ωB97M-V//ωB97X-D3(BJ) predicts that the gas-phase dissociation InMeF2 → InMeF + F (remark: not checked against measurements) has a bond strength (BDE, 0 K) of 4.79 eV.
ωB97M-V//ωB97X-D3(BJ) gives gaseous Si(nPr)Cl3 (name: trichloro(propyl)silane) an AEA of 0.26 eV.
LAK + Boltzmann transport predicts that D019 Al3Y(0001) under a thin melt-quenched TiN layer (film areal density 44×10¹⁴ cm⁻², averaged over 2 structural models, A = 137 Å²) (remark: the same calculation in r2SCAN missed its lab check on pure metals; a learned potential made the layer; so thin a layer can crystallize, which makes the result depend on the cell) has a surface diffuseness 1 − p (0 = fully specular) of 0.708 and a thickness-normalised excess resistivity Δρ·d for one surface of a thick film of 40.62 μΩ cm nm.
r²SCAN gives F at the Σ5 (210)[001] symmetric tilt grain boundary in fcc Cu (substituting on the most open Cu site, one solute atom per 0.86 nm²) (remark: this method missed its lab check; the solute relaxes over 1 Å off that site) a segregation energy relative to a substitutional site in bulk Cu (negative = favorable segregation) of -0.50 eV.
harmonic transition-state theory on r2SCAN+rVV10//rev-vdW-DF2 gives the reaction CH* → C* + H* on Al-terminated θ-CuAl2(001) (remark: the same calculation in rev-vdW-DF2 missed its lab check on barriers) a log₁₀ of the forward rate constant k_f (s⁻¹) at 200 °C of -11.2, a log₁₀ of the forward rate constant k_f (s⁻¹) at 300 °C of -6.9, a log₁₀ of the forward rate constant k_f (s⁻¹) at 400 °C of -3.9 and a common logarithm of the rate constant of the back reaction in s⁻¹ per site, at 300 °C and unit coverages of 3.5.
RPBE-D3//r2SCAN+rVV10 predicts that atomic Cl adsorbed on GaAs(100)-(2×2), ending in As-S pairs (coverage 0.78 per nm²) (remark: not checked against measurements) has an adsorption energy, defined as E(adsorbate/surface) − E(surface) − E(free adsorbate) of -2.10 eV and an adsorption energy relative to ½ Cl2 of -0.80 eV.
a collision-limit estimate on PBE0-D3(BJ) gives the gas-phase reaction Ga(OAc)3 → Ga(OAc)2 + OAc (remark: not checked against measurements) a log10 of an upper bound on the high-pressure rate constant in s⁻¹ at 200 °C of -26.5, a log10 of an upper bound on the high-pressure rate constant in s⁻¹ at 300 °C of -18.3 and a log10 of an upper bound on the high-pressure rate constant in s⁻¹ at 400 °C of -12.6.
HSE06 on r2SCAN geometries predicts that an O atom (bonded to 1 In and 3 Zn at 1.88 to 2.28 Å) in In-Zn-O in the amorphous phase (In:Zn at. ratio 1:3) (no defects, quench #3) (remark: such values missed their lab check; a learned potential made the glass) has a NQCC C_Q for ¹⁷O of 3.08 MHz.
HISS predicts that incorporated water (one molecule, as H2O or two hydroxyls) in amorphous In-Ga-Zn-O with [In]:[Ga]:[Zn] = 3:1:2 (at a site beside a void where it rests at charge 0 as two hydroxyls, with O bonded to Zn at 1.97 Å, Zn at 2.04 Å, In at 2.34 Å, and O bonded to Zn at 1.95 Å, Zn at 2.16 Å, In at 2.28 Å) (remark: a learned potential made the glass; not checked against measurements, and a related check on crystals missed; one site in one model; includes a lasting rearrangement of the glass) has a relative energy of the two-OH form (intact molecule taken as zero) of -0.05 eV.
PBE0-D3(BJ)/SMD//B3LYP-D4 with 12 explicit outer waters gives the reaction [Hf(OH)4(H2O)2] + CH2O2 ⇌ [Hf(CHO2)(OH)3(H2O)2] + H2O in aqueous solution (ligand, in any protonation state: formate) (remark: not checked against measurements, and ωB97M-V/SMD's mean absolute error on binding constants is 1.8 log units) a decimal logarithm of the equilibrium constant K at 25 °C of 5.7.
scalar-relativistic Hartree-Fock gives an isolated pair of neutral Si and Mn atoms (lowest electronic state found, spin-unrestricted) (remark: unlike r2SCAN's) a net number of unpaired electrons at 0.7 Å of 3, a net number of unpaired electrons at 0.8 Å of 3, a net number of unpaired electrons at 0.9 Å of 3, a net number of unpaired electrons at 1 Å of 5, a net number of unpaired electrons at 1.1 Å of 5 and a net number of unpaired electrons at 1.2 Å of 5.
GGA-PBEsol gives migration of the Al interstitial in beta-trisilicon tetranitride in P63/m, no. 176 (path: the lowest for long-range travel along one line, charge +3) (remark: not checked against measurements) an activation energy for migration of 0.23 eV, a pressure derivative of the migration barrier, dE_m/dP of 0.7 Å3, a biaxial strain sensitivity of the activation energy for migration, (001) plane, tension positive of -39 meV/% and a dE_m/dε (uniaxial stress ∥ [100], tensile ε > 0) of -11 meV/%.